formula, case, theory, remark, result
a-TiO2 (4.1 OH/nm²) bearing O-Mo(PhEt)(PhEt·H)* formed by O-H* + Mo(PhEt)2 → O-Mo(PhEt)(PhEt·H)*, "reaction Mo(PhEt)(PhEt·H)* + H2 → MoH(PhEt)(PhEt·H)* + H* (with that H on an atom that held the fragment), surface cell area 1.46 nm²", r2SCAN+rVV10, "a product has no bond to the surface, and might desorb; one patch of a glass that a learned potential made; other bonds change too; the precursor's own reaction is doubtful", length of the new H-O bond in the product 0.99 Å; length of the new Mo-H bond in the product 1.71 Å
"model of the native oxide film on cobalt, wurtzite CoO(0001) with bridging OH at a surface density of 5.7 nm⁻²", "reaction RuCpEt(CO)2 → C9H9O2Ru* + H* (by C-H scission; RuCpEt(CO)2 = dicarbonyl(cyclopentadienyl)(ethyl)ruthenium), surface cell area 1.40 nm²", r2SCAN+rVV10, -, length of the new H-O bond in the product 0.97 Å; length of the new C-Co bond in the product 2.01 Å
"hydroxylated monoclinic ZrO2(-111), with 4.5 bridging OH per nm², carrying the product of O-H* + Ru(EtCp)(NC4H4) → O-Ru(EtCp)* + pyrrole", "reaction Ru(EtCp)* + H2 → RuH(EtCp)* + H* (with that H on an atom that held the fragment), surface cell area 1.33 nm²", r2SCAN+rVV10, the precursor's own reaction is doubtful, length of the new H-O bond in the product 0.96 Å; length of the new Ru-H bond in the product 1.73 Å
(2×1)-O/Mo(110) with 1/2 ML of O at 3-fold sites, "reaction Ru(EtCp)2 → C14H17Ru* + H* (by C-H scission, with the H going to the surface's O; Ru(EtCp)2 = bis(ethylcyclopentadienyl)ruthenium), surface cell area 1.12 nm²", r2SCAN+rVV10, -, length of the new H-O bond in the product 1.01 Å
"Cu2O(100) with 5.6 bridging OH per nm² (a model of copper's native oxide), carrying the product of O-H* + MoO2(acac)2 → O-MoO2(acac)* + Hacac", "reaction MoO2(acac)* + H2 → MoHO(OH)(acac)*, surface cell area 1.43 nm²", r2SCAN+rVV10, the precursor's own reaction is doubtful, length of the new H-O bond in the product 0.97 Å; length of the new Mo-H bond in the product 1.71 Å
"amorphous Al2O3 with 7.2 OH per nm², carrying the product of O-H* + MoCp2H2 → O-MoH2(C5H5)* + CpH", "reaction MoH2(C5H5)* + H2 → MoH3(C5H5)* + H* (with that H on an atom that held the fragment), surface cell area 1.11 nm²", r2SCAN+rVV10, one patch of a glass that a learned potential made; the slab has a lower form, length of the new H-O bond in the product 0.96 Å; length of the new Mo-H bond in the product 1.73 Å
"OH/H-terminated Si0.5Ge0.5(100) (Si-OH and Ge-H on every dimer, alternating from side to side along the row)", "reaction O-H* + MoO2Cl2 → O-MoOCl2(OH)*, surface cell area 1.22 nm²", r2SCAN+rVV10, one random arrangement of the alloy, length of the new H-O bond in the product 0.97 Å; length of the new Mo-O bond in the product 1.92 Å
"amorphous WO3 with 4.1 OH per nm² (a model of tungsten's native oxide), carrying the product of Mo(C6H6)2 → Mo(C6H6)* + C6H6", "reaction Mo(C6H6)* + H2 → MoH(C6H6)* + H* (with that H on an atom that held the fragment), surface cell area 1.46 nm²", r2SCAN+rVV10, one patch of a glass that a learned potential made; the precursor's own reaction is doubtful, length of the new H-O bond in the product 0.97 Å; length of the new Mo-H bond in the product 1.69 Å
"amorphous MoO3 with a surface OH density of 4.1 per nm², a proxy for native molybdenum oxide, with the product of O-H* + MoO2Br2 → O-MoO2Br* + HBr in place", "reaction MoO2Br* + H2 → (MoO2Br·H2)* (with its H-H bond parted), surface cell area 1.46 nm²", r2SCAN+rVV10, one patch of a glass that a learned potential made; the path was followed in a higher electronic state; the precursor's own reaction is doubtful, length of the new H-O bond in the product (shorter of two) 0.97 Å; length of the new H-O bond in the product (longer of two) 0.98 Å
"disordered RuO2 layer on Ru(0001), with 3.8 OH per nm² (a model of ruthenium's native oxide), carrying the product of O-H* + RuO4 → O-RuO3(OH)*", "reaction RuO3(OH)* + H2 → (RuO3(OH)·H2)* (with its H-H bond parted), 1.57 nm² cell", r2SCAN+rVV10, one patch of a glass that a learned potential made; the reference surface relaxed to a lower form; the surface rearranged as it relaxed, length of the new H-O bond in the product (shorter of two) 0.97 Å; length of the new H-O bond in the product (longer of two) 0.97 Å
amorphous HfO2 with 6.7 OH per nm², "reaction C2H5S2* → C2H4S + S* + H* at a full inhibitor layer of 1,2-ethanedithiol (bound by ethanedithiol + OH* → C2H5S2* + H2O; 3.3 per nm²), 1.19 nm² cell", r2SCAN+rVV10, one patch of a glass that a learned potential made, length of the new H-O bond in the product 1.02 Å
product state of O-H* + Mo(C6H6)2 → O-Mo(C6H6)(C6H6·H)* on amorphous Ta2O5 with 4.7 OH per nm², "reaction Mo(C6H6)(C6H6·H)* + H2 → MoH(C6H6)(C6H6·H)* + H* (with that H on an atom that held the fragment), surface cell area 1.27 nm²", r2SCAN+rVV10, "a product has no bond to the surface, and might desorb; one patch of a glass that a learned potential made; other bonds change too; the slab has a lower form", length of the new H-O bond in the product 1.00 Å; length of the new Mo-H bond in the product 1.73 Å